First-principles data

| crystal | space group | case | theory | calculated Eg [eV] |
|---|---|---|---|---|
| trigonal La1 Mn1 O6 Sb1 | P312 | - | r2SCAN+rVV10 | 2.64 |
| monoclinic As4 Ca1 Sr7 | C2/m | - | PBEsol | 0.00 |
| trigonal Cs1 Cu3 O2 | P-3m1 | - | PBEsol+D3(BJ) | 1.50 |
| CuSn2Sb | R3m | on the lattice of AuSn2Sb | PBEsol | 0.00 |
| orthorhombic Hf1 O6 Pb2 Sn1 | Imm2 | - | r2SCAN | 2.03 |
| Sn2Cd3SSe4 | Imm2 | - | HSE06 | 2.11 |
| rhombohedral Ag1 Cs1 F2 | R-3m | - | LDA | 2.87 |
| triclinic Cl1 Cs1 H1 O1 Rb1 | P1 | biaxially strained by -0.75% in the (001) plane | evGW0@r2SCAN | 6.02 |